Simulation summary

| crystal | symmetry | case | method | result |
|---|---|---|---|---|
| Ga26N25Na8 | P3m1 | wavelength: 1064, thickness: 10 | r2SCAN | color coordinate a* 10; colour coordinate b* -14; chroma √(a*² + b*²) 17; fraction of incident solar radiation absorbed by a flat surface 61 %; daylight transmittance at a film thickness of 10 nm 91 %; spectral bandwidth of optical hyperbolicity 0.18 eV |
| SSc4Se4 | I4/m | wavelength: 633, thickness: 200 | PBEsol | color coordinate a* -2; colour coordinate b* -3; chroma √(a*² + b*²) 4; fraction of incident solar radiation absorbed by a flat surface 62 %; daylight transmittance at a film thickness of 200 nm 1 %; spectral bandwidth of optical hyperbolicity 0.00 eV |
| C48CdCs6 | P2/m | wavelength: 633, thickness: 10 | PBEsol | color coordinate a* 41; colour coordinate b* 4; chroma √(a*² + b*²) 41; fraction of incident solar radiation absorbed by a flat surface 57 %; daylight transmittance at a film thickness of 10 nm 93 %; spectral bandwidth of optical hyperbolicity 0.97 eV |
| CaMoO3 | Pnma | wavelength: 633, thickness: 10 | PBEsol | color coordinate a* 40; colour coordinate b* 70; chroma √(a*² + b*²) 80; fraction of incident solar radiation absorbed by a flat surface 37 %; daylight transmittance at a film thickness of 10 nm 95 %; spectral bandwidth of optical hyperbolicity 0.02 eV |
| BC7Ca | P-6m2 | wavelength: 633, thickness: 10 | PBEsol | color coordinate a* -3; colour coordinate b* -20; chroma √(a*² + b*²) 20; fraction of incident solar radiation absorbed by a flat surface 56 %; daylight transmittance at a film thickness of 10 nm 69 %; spectral bandwidth of optical hyperbolicity 0.29 eV |
| As2Be2Na | I4/mmm | wavelength: 633, thickness: 10 | PBEsol | color coordinate a* 17; colour coordinate b* 50; chroma √(a*² + b*²) 53; fraction of incident solar radiation absorbed by a flat surface 43 %; daylight transmittance at a film thickness of 10 nm 81 %; spectral bandwidth of optical hyperbolicity 2.00 eV |
| BiLiSb | F-43m | wavelength: 250, thickness: 10 | r2SCAN | color coordinate a* 0.00; colour coordinate b* 1; chroma √(a*² + b*²) 1; fraction of incident solar radiation absorbed by a flat surface 4 %; luminous transmittance T_lum at a film thickness of 10 nm 32 %; spectral bandwidth of optical hyperbolicity 0.00 eV |
| Sr2C7P | P-1 | wavelength: 633, thickness: 10 | r2SCAN+rVV10 | color coordinate a* -2; colour coordinate b* -15; chroma √(a*² + b*²) 15; fraction of incident solar radiation absorbed by a flat surface 63 %; daylight transmittance at a film thickness of 10 nm 82 %; spectral bandwidth of optical hyperbolicity 1.32 eV |
| LiSbSn | F-43m | wavelength: 250, thickness: 10 | PBEsol | color coordinate a* 0.00; colour coordinate b* 2; chroma √(a*² + b*²) 2; fraction of incident solar radiation absorbed by a flat surface 10 %; daylight transmittance at a film thickness of 10 nm 25 %; spectral bandwidth of optical hyperbolicity 0.00 eV |
| Cu2GaSr | R-3m | wavelength: 633, thickness: 10 | r2SCAN+rVV10 | color coordinate a* 8; colour coordinate b* 9; chroma √(a*² + b*²) 12; fraction of incident solar radiation absorbed by a flat surface 33 %; daylight transmittance at a film thickness of 10 nm 53 %; spectral bandwidth of optical hyperbolicity 0.44 eV |
| Na20P3Sr6 | P-3 | wavelength: 633, thickness: 10 | r2SCAN | color coordinate a* 6; colour coordinate b* 25; chroma √(a*² + b*²) 25; fraction of incident solar radiation absorbed by a flat surface 23 %; daylight transmittance at a film thickness of 10 nm 83 %; spectral bandwidth of optical hyperbolicity 0.20 eV |
| AuC14K3 | P2 | wavelength: 633, thickness: 10 | PBEsol | color coordinate a* 5; colour coordinate b* -9; chroma √(a*² + b*²) 10; fraction of incident solar radiation absorbed by a flat surface 67 %; daylight transmittance at a film thickness of 10 nm 82 %; spectral bandwidth of optical hyperbolicity 1.42 eV |
| Dy3Sc2S6 | C2/m | wavelength: 555, thickness: 200 | PBEsol | color coordinate a* 17; colour coordinate b* -20; chroma √(a*² + b*²) 26; fraction of incident solar radiation absorbed by a flat surface 53 %; daylight transmittance at a film thickness of 200 nm 10 %; spectral bandwidth of optical hyperbolicity 0.00 eV |
| AgO | P4_2/mmc | wavelength: 633, thickness: 200 | PBEsol | color coordinate a* -9; colour coordinate b* -15; chroma √(a*² + b*²) 17; fraction of incident solar radiation absorbed by a flat surface 54 %; daylight transmittance at a film thickness of 200 nm 6 %; spectral bandwidth of optical hyperbolicity 0.00 eV |
| PbMo2O6 | Fm-3m | wavelength: 633, thickness: 10 | PBEsol | color coordinate a* 2; colour coordinate b* -30; chroma √(a*² + b*²) 30; fraction of incident solar radiation absorbed by a flat surface 47 %; daylight transmittance at a film thickness of 10 nm 92 %; spectral bandwidth of optical hyperbolicity 0.00 eV |
| Au7Rb3 | Cmmm | wavelength: 633, thickness: 10 | PBEsol | color coordinate a* -5; colour coordinate b* -7; chroma √(a*² + b*²) 8; fraction of incident solar radiation absorbed by a flat surface 55 %; daylight transmittance at a film thickness of 10 nm 35 %; spectral bandwidth of optical hyperbolicity 0.05 eV |